Computed values

gas-phase DEA reaction MoOFCl + e⁻ → MoFCl⁻ + O
functional: B2GP-PLYP-D3(BJ)//ωB97X-D3(BJ)
remark: not checked against measurements
thermochemical threshold energy at 0 K: 5.04 eV

gas-phase dissociative electron attachment e⁻ + Hdmap → CH3CH(CH2)OH + NMe2⁻, parent molecule: 1-dimethylamino-2-propanol
functional: PBE0-D3(BJ)//ωB97X-D3(BJ)
remark: not checked against measurements
thermochemical threshold energy at 0 K: 2.89 eV

e + CoHF → H + CoF+ + 2e (dissociative ionization, gas phase)
functional: CCSD(T)//ωB97X-D3(BJ)
remark: not checked against measurements
thermochemical threshold energy at 0 K: 11.63 eV

e + CuCl(OH) → Cl + Cu(OH)+ + 2e (dissociative ionization, gas phase)
functional: B2GP-PLYP-D3(BJ)//ωB97X-D3(BJ)
remark: not checked against measurements
thermochemical threshold energy at 0 K: 11.79 eV

gas-phase DEA reaction IrO2H + e⁻ → Ir(O)H⁻ + O
functional: ωB97M-V//ωB97X-D3(BJ)
remark: not checked against measurements; unsure, as CCSD(T) disagrees
thermochemical threshold energy at 0 K: 3.59 eV

gas-phase dissociative ionization e⁻ + W(CO)4(SMe2) → W(CO)4⁺ + Me2S + 2 e⁻
functional: ωB97M-V//ωB97X-D3(BJ)
remark: not checked against measurements; far from the other functionals
thermochemical threshold energy at 0 K: 9.51 eV

gas-phase dissociative electron attachment e⁻ + HNEt2 → CH3CHNHCH2CH3 + H⁻, parent molecule: diethylamine
functional: r2SCAN-D4//ωB97X-D3(BJ)
remark: not checked against measurements
thermochemical threshold energy at 0 K: 2.96 eV

gas-phase DEA reaction PbBr2 + e⁻ → PbBr⁻ + Br
functional: PBE0-D3(BJ)//ωB97X-D3(BJ)
remark: not checked against measurements
thermochemical threshold energy at 0 K: 1.63 eV